DFT results

r²SCAN on HSE06 geometries gives Ca on Al's site next to F on O's site in alpha-Al2O3 in R-3c (charge -1, spin 1/2, about C1 symmetry, nucleus: O with 4 Al at 1.86 to 1.98 Å, 1.91 Å from the atom with the most spin) (remark: this charge is never the stable one; in a test radical the isotropic part was over 25% off the all-electron value) a ¹⁷O hyperfine coupling (Axx + Ayy + Azz)/3 of -56.1 MHz and an axial component of the ¹⁷O hyperfine tensor, (A∥ − A_iso)/2 of -3.38 MHz.
DD-PBE0 on HSE06 geometries predicts that C incorporated on the O sublattice paired with Ti incorporated on the Zr sublattice in m-zirconia (charge +1, spin 1/2, on the O site with 3 Zr at a mean 2.09 Å, about C1 symmetry, nucleus: O with 1 C at 1.37 Å, 1 Ti at 2.06 Å and 2 Zr at 2.38 to 2.61 Å, 1.37 Å from the atom with the most spin) (remark: this charge is never the stable one) has a ¹⁷O hyperfine coupling (Axx + Ayy + Azz)/3 of -14.0 MHz, an axial component of the ¹⁷O hyperfine tensor, (A∥ − A_iso)/2 of -19.4 MHz, a ¹⁷O quadrupolar coupling constant CQ of -6.58 MHz and a site spin magnetisation (Voronoi-cell integration) of 0.118 electrons.
r²SCAN on HSE06 geometries predicts that Ti incorporated on the Hf sublattice paired with Y incorporated on the Hf sublattice in baddeleyite-type hafnium oxide (charge 0, spin 1/2, about C1 symmetry, nucleus: O with 3 Hf at 2.16 to 2.19 Å and 1 O at 2.26 Å, with the most spin) (remark: a lower, rearranged state exists; in a test radical the isotropic part was over 25% off the all-electron value) has a ¹⁷O hyperfine coupling (Axx + Ayy + Azz)/3 of -89.5 MHz and an axial component of the ¹⁷O hyperfine tensor, (A∥ − A_iso)/2 of -96.1 MHz.
PBEsol on HSE06 geometries predicts that Ti on Ga's site next to Zn on Ga's site in beta-Ga2O3 in C2/m (charge +1, spin 1/2, on the Ga site with 4 O at a mean 1.84 Å and the Ga site with 6 O at a mean 2.00 Å, about C1 symmetry, nucleus: O with 2 Ga at 1.91 to 2.04 Å and 1 Zn at 1.99 Å, with the most spin) has a ¹⁷O hyperfine coupling (Axx + Ayy + Azz)/3 of -34.2 MHz, an axial component of the ¹⁷O hyperfine tensor, (A∥ − A_iso)/2 of -77.8 MHz, a ¹⁷O quadrupolar coupling constant CQ of -4.57 MHz and a site spin magnetisation (Voronoi-cell integration) of 0.506 electrons.
r²SCAN on HSE06 geometries gives Ag incorporated on the Zn sublattice paired with S incorporated on the O sublattice in wurtzite zinc oxide in P6_3mc (charge 0, spin 1/2, about C3v symmetry, nucleus: O with 4 Zn at 2.01 to 2.02 Å, 2.67 Å from the atom with the most spin) (remark: in a test radical the isotropic part was over 25% off the all-electron value) a ¹⁷O hyperfine coupling (Axx + Ayy + Azz)/3 of -25.3 MHz and an axial component of the ¹⁷O hyperfine tensor, (A∥ − A_iso)/2 of -4.77 MHz.
PBEsol on HSE06 geometries predicts that Ga incorporated on the Hf sublattice paired with Ta incorporated on the Hf sublattice in ordered Hf0.5Zr0.5O2 in Pc (polar orthorhombic phase, Hf and Zr in alternate (001) planes, charge +1, spin 1/2, about C1 symmetry, nucleus: O with 2 Zr at 2.04 to 2.15 Å and 1 Hf at 2.14 Å, 2.83 Å from the atom with the most spin) (remark: a lower, rearranged state exists) has a ¹⁷O hyperfine coupling (Axx + Ayy + Azz)/3 of -2.42 MHz, an axial component of the ¹⁷O hyperfine tensor, (A∥ − A_iso)/2 of -2.93 MHz, a ¹⁷O quadrupolar coupling constant CQ of 1.81 MHz and a site spin magnetisation (Voronoi-cell integration) of 0.017 electrons.
PBEsol on HSE06 geometries gives Hf on Si's site next to interstitial O in α-quartz SiO2 in P3221 (charge +2, spin 1, about C1 symmetry, nucleus: O with 2 Si at 1.57 to 1.64 Å, 3.14 Å from the atom with the most spin) a ¹⁷O hyperfine coupling (Axx + Ayy + Azz)/3 of -3.21 MHz, an axial component of the ¹⁷O hyperfine tensor, (A∥ − A_iso)/2 of -1.31 MHz, a ¹⁷O quadrupolar coupling constant CQ of -5.02 MHz and a site spin magnetisation (Voronoi-cell integration) of 0.013 electrons.